Computed values

According to HSE06, Sn_Ga-Al_Ga in alpha-GaN has a net spin moment (charge +1) of 0 μB.
At the HSE06 level, the Cs2PtH6(331) surface (Fm-3m) (terminated by 2 H over Cs, from the bulk band edges) shows an ionization potential of 5.97 eV.
According to r²SCAN with HSE06 band edges, the S_O defect in xenotime TbPO4 (in the growth that favours it most) (remark: further charges may be stable) has a formation energy with Fermi level in mid gap of 1.89 eV.
At the HSE06 level, the SnP2O7(001) surface (P-1) (terminated by O over PO, from the bulk band edges) shows an ionization potential of 9.55 eV.
According to r²SCAN with HSE06 band edges, Li on Zn's site in La2ZnPtO6 (P21/c) (remark: further charges may be stable) has a unpaired electrons (charge 0) of 1 and a unpaired electrons (charge -1) of 0.00.
According to r²SCAN+rVV10, the Ag3SnSe2S2(20-1) surface (C2) (terminated by S over Ag) has a work function of 6.15 eV.
At the r²SCAN with HSE06 band edges level, Al on Si's site in γ-Y2Si2O7 (P21/c) (in the growth that favours it most) (remark: further charges may be stable) shows a formation energy with Fermi level at valence band top (charge 0) of 2.35 eV and a formation energy with Fermi level at valence band top (charge -1) of 3.52 eV.
According to HSE06, the (110) surface of cubic RbCdF3 (Pm-3m) (ending in half a plane of F over RbCdF, from the bulk band edges) has an ionization potential of 8.45 eV.
At the r²SCAN level, the (001) surface of TiP2 (Pnma) (ending in P over P and, on the other side, ending in P over Ti) shows a mean surface energy of 1.27 J/m² and a mean tensile surface stress averaged over directions of 2.1 N/m.
At the r²SCAN+rVV10 level, the C4H14MnN8O6(010) surface (P-1) (terminated by O (out of HO) over H (out of HO) and H) shows an outer atoms move out from slab middle (O) of -0.08 Å.
According to HSE06, the Vac_Na defect in NaCuZrS3 (Cmcm) has a transition level above valence band (0/-1) of 0.00 eV and a transition level below conduction band (0/-1) of 1.40 eV.
According to r²SCAN+rVV10, the In2GeSe(110) surface (I-42d) (terminated by In over GeSe) has a tensile surface stress averaged over directions of 0.5 N/m.
At the r²SCAN with HSE06 band edges level, the Li_Pd defect in Li2PdO2 (Immm) (remark: further charges may be stable) shows a zero phonon line (electron capture at charge 0) of 2.35 eV, a relaxation energy (electron capture at charge 0) of 0.58 eV, a mean phonon energy (electron capture at charge 0) of 74 meV, a lower bound on the Huang Rhys factor (electron capture at charge 0) of 7.9, a classical barrier to nonradiative capture (electron capture at charge 0) of 1.34 eV and an emission peak if radiative (electron capture at charge 0) of 1.77 eV.
According to r²SCAN+rVV10 with HSE06 band edges, the Vac_Te defect in ordered Mg0.75Cd0.25Te (P-43m) has a unpaired electrons (charge +2) of 0.00, a unpaired electrons (charge 0) of 0.00 and a unpaired electrons (charge -1) of 1.
At the r²SCAN+U level, the (001) face of piemontite (Ca2MnAl2Si3O12(OH)) (terminated by H (out of O2H) over O, O (out of CaO) and 2 Al, from the bulk band edges) shows an electron affinity of 4.26 eV.
According to r²SCAN, the ordered Mg0.75Cd0.25S(110) surface (P-43m) (terminated by Mg2S2 over MgCdS2, from the bulk band edges) has an ionization potential of 6.64 eV.
According to r²SCAN, Gd3AlO6 (Cmc2_1) has an energy above hull of 12 meV/atom, a cohesive energy of 6.91 eV/atom and a density of 7.24 g/cm³.
At the r²SCAN+rVV10 level, the Ba4P2O(101) surface (I4/mmm) (terminated by Ba over P, from the bulk band edges) shows an electron affinity of 1.29 eV.
At the r²SCAN level, the α-Mg3N2(110) surface (terminated by Mg2N over Mg2N2, from the bulk band edges) shows an ionization potential of 4.55 eV.
According to r²SCAN+rVV10 with HSE06 band edges, the Vac_Br defect in Na3SmBr6 (R-3) has an emission width at 300 K (hole capture at charge 0) of 0.62 eV.
At the r²SCAN with HSE06 band edges level, F on O's site in In2MoO6 (P42/mnm) (site 4f at 0.28 0.28 0, in the growth that favours it most) (remark: further charges may be stable; Its formation energy is below zero at every Fermi level, so either the crystal takes up this defect in bulk, or a competing phase that would limit it isn't listed) shows a formation energy with Fermi level in mid gap of -1.59 eV.
According to r²SCAN, the ScRe2O6(11-1) surface (P2_1/c) (terminated by O over 2 O) has a work function of 5.47 eV.
According to r²SCAN+U+rVV10, CoSnBr6 (C2/c) has a nearest neighbours (Co–Br) of 2.60 Å and a nearest neighbours (Sn–Br) of 2.62 Å.
At the r²SCAN level, Vac_O-Si_Al in α-Al2O3 (remark: Si_Al–v_O can rearrange into a lower defect; some electrons of Si_Al(-2) may be the host's own) shows a binding energy (positive if they attract) (Si_Al(-2) + v_O(0) → Si_Al–v_O(-2)) of 2.68 eV.